First-principles data

1. RuCrV (P4/nmm): r2SCAN first-neighbor distance r(V–Ru) 2.48 Å, Cr–Cr nearest-neighbor distance 2.51 Å
2. V6RhAl (Pm-3): r2SCAN V–V nearest-neighbor distance 2.36 Å, first-neighbor distance r(V–Rh) 2.65 Å, first-neighbor distance r(V–Al) 2.66 Å
3. CuNi₃Mn (C2): r2SCAN Ni–Ni nearest-neighbor distance 2.46 Å, first-neighbor distance r(Mn–Ni) 2.47 Å, first-neighbor distance r(Ni–Cu) 2.49 Å, Cu–Cu nearest-neighbor distance 2.50 Å
4. AgTeSe₃ (C2/m): r2SCAN+rVV10 Se–Se nearest-neighbor distance 2.44 Å, first-neighbor distance r(Ag–Se) 2.57 Å, first-neighbor distance r(Te–Se) 2.77 Å
5. Cu₂Tl₂CsF₇ (Immm): r2SCAN first-neighbor distance r(Cu–F) 1.86 Å, first-neighbor distance r(Tl–F) 2.68 Å, first-neighbor distance r(Cs–F) 2.94 Å
6. Ag8SeCl6 (R-3): r2SCAN first-neighbor distance r(Ag–Cl) 2.58 Å, first-neighbor distance r(Ag–Se) 2.70 Å
7. Ba₆PS₂At₃ (C2/m): r2SCAN+rVV10 first-neighbor distance r(Ba–P) 3.15 Å, first-neighbor distance r(Ba–S) 3.16 Å, first-neighbor distance r(Ba–At) 3.65 Å
8. GaIn₂Pd₂Ba (P4/mmm): r2SCAN first-neighbor distance r(Pd–Ga) 2.39 Å, first-neighbor distance r(Pd–In) 2.86 Å, first-neighbor distance r(Ba–Ga) 3.19 Å
9. Na2CaNpO4 (P2/m): r2SCAN+U first-neighbor distance r(Np–O) 2.19 Å, first-neighbor distance r(Ca–O) 2.36 Å, first-neighbor distance r(Na–O) 2.44 Å
10. Bi₂RhTi₆ (P6̄2m): r2SCAN first-neighbor distance r(Ti–Rh) 2.52 Å, first-neighbor distance r(Ti–Bi) 2.90 Å
11. NiMnV₆ (P4/mmm): r2SCAN first-neighbor distance r(V–Mn) 2.53 Å, V–V nearest-neighbor distance 2.53 Å, first-neighbor distance r(V–Ni) 2.55 Å
12. LuLiCs₂As₂ (Ibam): r2SCAN+rVV10 first-neighbor distance r(Lu–As) 2.75 Å, first-neighbor distance r(Li–As) 2.84 Å, first-neighbor distance r(Cs–As) 3.60 Å
13. CsCr(NH3)6(ClO4)2Cl2 (R-3): r2SCAN+U+rVV10 first-neighbor distance r(N–H) 1.02 Å, first-neighbor distance r(O–Cl) 1.45 Å, first-neighbor distance r(Cr–N) 2.08 Å, first-neighbor distance r(H–Cl) 2.35 Å, first-neighbor distance r(Cs–O) 3.05 Å
14. AlPtTi₂ (P4/mmm): r2SCAN first-neighbor distance r(Pt–Al) 2.75 Å, Ti–Ti nearest-neighbor distance 2.75 Å
15. Ag₅DyF₈ (I4̄): r2SCAN first-neighbor distance r(Dy–F) 2.24 Å, first-neighbor distance r(Ag–F) 2.37 Å
16. Pd₅YCa₄ (P4/mmm): r2SCAN first-neighbor distance r(Y–Pd) 2.96 Å, first-neighbor distance r(Ca–Pd) 3.03 Å
17. ZrAg₃Te₄ (P4̄3m): r2SCAN+rVV10 first-neighbor distance r(Ag–Te) 2.76 Å, first-neighbor distance r(Zr–Te) 2.81 Å
18. VRh8 (I4/mmm): r2SCAN Rh–Rh nearest-neighbor distance 2.60 Å, first-neighbor distance r(V–Rh) 2.64 Å
19. Ir₇Cr₃ (C2/m): r2SCAN first-neighbor distance r(Cr–Ir) 2.64 Å, Ir–Ir nearest-neighbor distance 2.68 Å
20. sarcopside Fe₃P₂O₈: r2SCAN+U first-neighbor distance r(P–O) 1.53 Å, first-neighbor distance r(Fe–O) 2.04 Å
21. In₂ScLa₃ (Cmmm): r2SCAN first-neighbor distance r(La–In) 3.27 Å, La–La nearest-neighbor distance 3.37 Å, first-neighbor distance r(La–Sc) 3.40 Å
22. SnMg₄ (Imma): r2SCAN Mg–Mg nearest-neighbor distance 2.92 Å, first-neighbor distance r(Mg–Sn) 3.08 Å
23. ZnPd₄Y₅ (P4/mmm): r2SCAN first-neighbor distance r(Y–Pd) 3.01 Å, first-neighbor distance r(Y–Zn) 3.07 Å
24. K3Na2TeO6 (C2/m): r2SCAN first-neighbor distance r(Te–O) 1.95 Å, first-neighbor distance r(Na–O) 2.43 Å, first-neighbor distance r(K–O) 2.60 Å